Calculated properties

CdSnO₂ (Pmn2₁, #31), -0.75% uniaxial deformation along [010]
functional: r²SCAN+rVV10
average volume per atom: 15.4 Å3/atom

Nb3MoRu2 (P4/mmm), -2% biaxial strain in the (001) plane
functional: r²SCAN
average volume per atom: 15.7 Å3/atom